* Ga2AlNAs2 (P3m1), C substituting for N (next to 1 Al), 12.5% C: r2SCAN-L electronic DOS in a window of about ±0.4 eV centered on the Fermi energy 0.109 states/eV per atom
* BaEuFe₂O₅ (#123), neutral missing oxygen atom (site 2 of 2), 36-atom simulation cell: r²SCAN (remark: not the ground state) electronic DOS in a window of about ±0.4 eV centered on the Fermi energy 0.432 states/eV per atom, spin polarisation near the Fermi level 1.56 %, net spin magnetisation per cell 60.53 μ_B, largest atomic spin magnetic moment 6.354 μ_B
* CaMg₄Sn₃ (#123), cadmium atom occupying a magnesium lattice site, with 25% cadmium: r2SCAN+SOC electronic DOS in a window of about ±0.4 eV centered on the Fermi energy 0.242 states/eV per atom
* Co₃Mn₄Ni (#42): r²SCAN electronic DOS in a window of about ±0.4 eV centered on the Fermi energy 1.138 states/eV per atom, Hill shear modulus 157.4 GPa, VRH Young's modulus 402.1 GPa, highest Gamma-point phonon wavenumber of the calculated cell 334.2 cm^-1, Voigt-Reuss-Hill Poisson ratio ν_VRH 0.277, speed of sound (longitudinal, polycrystalline) 7.398 km s⁻¹
* Hf2Zr2MoC5 (R3m), neutral C vacancy (site 1 of 5), 30-atom cell: r2SCAN+SOC electronic DOS in a window of about ±0.4 eV centered on the Fermi energy 0.254 states/eV per atom
* NbO₄V (#51), neutral hydrogen in an interstitial position, 24-atom simulation cell: GGA-PBEsol electronic DOS in a window of about ±0.4 eV centered on the Fermi energy 0.367 states/eV per atom, spin polarisation near the Fermi level 42.14 %, net spin magnetisation per cell 5.717 μ_B, largest atomic spin magnetic moment 1.072 μ_B
* Co₂Ni₉Pt (#123), copper atom occupying a nickel lattice site (site 1 of 4), with 11.1% copper: WC electronic DOS in a window of about ±0.4 eV centered on the Fermi energy 1.345 states/eV per atom, spin polarisation near the Fermi level -64.20 %, net spin magnetisation per cell 8.713 μ_B, largest atomic spin magnetic moment 1.755 μ_B
* GeLa₄P₂Se (#10), neutral missing lanthanum atom (next to 2 Ge, 3 P and 1 Se), 32-atom simulation cell: r2SCAN+SOC electronic DOS in a window of about ±0.4 eV centered on the Fermi energy 0.429 states/eV per atom
* Ca₂In₉La (#123), strontium atom occupying a calcium lattice site, substituted fraction x = 1/4: HSE electronic DOS in a window of about ±0.4 eV centered on the Fermi energy 0.435 states/eV per atom
* C₄MoNb₆Ta (#156), neutral missing molybdenum atom, 48-atom simulation cell: r²SCAN electronic DOS in a window of about ±0.4 eV centered on the Fermi energy 0.429 states/eV per atom
* SrMgZn2Ge2 (P-3m1), neutral Ge vacancy, 24-atom cell: SOGGA electronic DOS in a window of about ±0.4 eV centered on the Fermi energy 0.244 states/eV per atom
* Al₂C₂Nb₃W (#156), phosphorus atom occupying a carbon lattice site (next to 6 Nb), substituted fraction x = 1/8: rev-vdW-DF2 electronic DOS in a window of about ±0.4 eV centered on the Fermi energy 0.416 states/eV per atom
* Sr2AuZn4Ge3 (C222), La substituting for Sr, 1 in 6: r2SCAN+D3(BJ)+SOC electronic DOS in a window of about ±0.4 eV centered on the Fermi energy 0.289 states/eV per atom
* Sc2IrAgAl4 (Pm): r²SCAN electronic DOS in a window of about ±0.4 eV centered on the Fermi energy 0.412 states/eV per atom
* Cl₄Cs₂I₂Nb (#139), neutral missing niobium atom, 36-atom simulation cell: r2SCAN-L electronic DOS in a window of about ±0.4 eV centered on the Fermi energy 0.664 states/eV per atom
* CoCrFeO₄ (#74): GGA-PBEsol (remark: not the ground state) electronic DOS in a window of about ±0.4 eV centered on the Fermi energy 0.614 states/eV per atom, spin polarisation near the Fermi level -41.01 %, largest atomic spin magnetic moment 3.309 μ_B
* Al₃Hf₂Rh (#166), neutral missing aluminum atom, 24-atom simulation cell: HSE electronic DOS in a window of about ±0.4 eV centered on the Fermi energy 0.557 states/eV per atom
* Ta4V3Rh (P4/mmm), W substituting for Ta, 1 in 16: HISS electronic DOS in a window of about ±0.4 eV centered on the Fermi energy 0.766 states/eV per atom
* Bi₆LaY₅ (#12): HISS electronic DOS in a window of about ±0.4 eV centered on the Fermi energy 0.085 states/eV per atom
* Co2PtNi (P4/mmm), neutral Co vacancy, 32-atom cell: r²SCAN electronic DOS in a window of about ±0.4 eV centered on the Fermi energy 0.854 states/eV per atom, spin polarisation near the Fermi level -66.48 %, net spin magnetisation per cell 39.01 μ_B, largest atomic spin magnetic moment 2.133 μ_B
* ε-nickel nitride, zinc atom occupying a nickel lattice site, substituted fraction x = 1/18: r2SCAN+rVV10 electronic DOS in a window of about ±0.4 eV centered on the Fermi energy 0.525 states/eV per atom
* CoHf₃Rh₂ (#123): GGA-PBEsol (remark: doubtful: a missing or small moment may come from starting with too little spin, or none) electronic DOS in a window of about ±0.4 eV centered on the Fermi energy 0.931 states/eV per atom
* Cu₃Sn (#194), gold atom occupying a tin lattice site, substituted fraction x = 1/6: GGA-PBEsol electronic DOS in a window of about ±0.4 eV centered on the Fermi energy 0.294 states/eV per atom
* BaGa₄Pd₃ (#123): GGA-PBEsol electronic DOS in a window of about ±0.4 eV centered on the Fermi energy 0.463 states/eV per atom
* ordered Sn₀.₂₅Ge₁.₇₅Te (#8): HSE electronic DOS in a window of about ±0.4 eV centered on the Fermi energy 0.121 states/eV per atom
* FeInTi₂ (#2): GGA-PBEsol electronic DOS in a window of about ±0.4 eV centered on the Fermi energy 0.827 states/eV per atom
* Al₁₂Ti (#204): GGA-PBEsol electronic DOS in a window of about ±0.4 eV centered on the Fermi energy 0.545 states/eV per atom
* Al₄Pt₂Ru (#166), silver atom occupying a platinum lattice site, substituted fraction x = 1/8: GGA-PBEsol (remark: doubtful) electronic DOS in a window of about ±0.4 eV centered on the Fermi energy 0.226 states/eV per atom
* Ag₅Sn₂ (#2), gold atom occupying a silver lattice site (next to 8 Ag and 4 Sn), substituted fraction x = 1/20: r²SCAN electronic DOS in a window of about ±0.4 eV centered on the Fermi energy 0.295 states/eV per atom
* α-Cr₂Ti, silicon atom occupying a chromium lattice site, substituted fraction x = 1/16: MN15-L electronic DOS in a window of about ±0.4 eV centered on the Fermi energy 0.763 states/eV per atom
* CGe₃Si₄ (#115), arsenic atom occupying a germanium lattice site (site 1 of 2), substituted fraction x = 1/12: BEEF-vdW electronic DOS in a window of about ±0.4 eV centered on the Fermi energy 0.143 states/eV per atom
* Ta3GaN (Cmcm): r2SCAN+SOC electronic DOS in a window of about ±0.4 eV centered on the Fermi energy 0.379 states/eV per atom